Calculated properties

Q: What does RPBE on r2SCAN geometries give for Bi solute in Ni2Si (dinickel silicide) (Pnma, no. 62) (rich limits from the elemental reference phases or the onset of spontaneous vacancy formation, neglecting secondary compound phases) (remark: the same calculation in r2SCAN missed its lab check; this route is in doubt)?
A: The activation energy for Ni-vacancy-mediated diffusion at equilibrium under Ni-rich conditions, referenced to the most stable site is 4.98 eV and the Si-rich equilibrium activation enthalpy of diffusion via V_Ni, with its most stable site as the zero of energy is 1.90 eV.

Q: What does PBEsol on r2SCAN geometries give for Cr solute in NiAl (nickel monoaluminide) (Pm-3m, no. 221) (rich limits from the elemental reference phases or the onset of spontaneous vacancy formation, neglecting secondary compound phases) (remark: the same calculation in r2SCAN missed its lab check; this route is in doubt)?
A: The activation energy for Ni-vacancy-mediated diffusion at equilibrium under Ni-rich conditions, referenced to the most stable site is 5.08 eV and the Al-rich equilibrium activation enthalpy of diffusion via V_Ni, with its most stable site as the zero of energy is 2.63 eV.

Q: What does r2SCAN give for Y solute in NiSi2 (nickel disilicide) (Fm-3m, no. 225) (rich limits from the elemental reference phases or the onset of spontaneous vacancy formation, neglecting secondary compound phases) (remark: this method missed its lab check; this route is in doubt)?
A: The activation energy for Ni-vacancy-mediated diffusion at equilibrium under Ni-rich conditions, referenced to the most stable site is 5.95 eV and the Si-rich equilibrium activation enthalpy of diffusion via V_Ni, with its most stable site as the zero of energy is 5.11 eV.

Q: What does optB86b-vdW on r2SCAN geometries give for Ir solute in Ni3Si (trinickel silicide) (Pm-3m, no. 221) (rich limits from the elemental reference phases or the onset of spontaneous vacancy formation, neglecting secondary compound phases) (remark: the same calculation in r2SCAN missed its lab check)?
A: The activation energy for Ni-vacancy-mediated diffusion at equilibrium under Ni-rich conditions, referenced to the most stable site is 2.62 eV and the Si-rich equilibrium activation enthalpy of diffusion via V_Ni, with its most stable site as the zero of energy is 2.02 eV.

Task: estimate the RPBE on r2SCAN geometries result for Ru solute in Ni2Al3 (P-3m1, no. 164) (rich limits from the elemental reference phases or the onset of spontaneous vacancy formation, neglecting secondary compound phases) (remark: the same calculation in r2SCAN missed its lab check; this route is in doubt).
Answer: activation energy for Ni-vacancy-mediated diffusion at equilibrium under Ni-rich conditions, referenced to the most stable site 4.31 eV, Ni-rich equilibrium activation enthalpy of diffusion via V_Al, with its most stable site as the zero of energy 3.17 eV, Al-rich equilibrium activation enthalpy of diffusion via V_Ni, with its most stable site as the zero of energy 2.82 eV and activation energy for Al-vacancy-mediated diffusion at equilibrium under Al-rich conditions, referenced to the most stable site 6.64 eV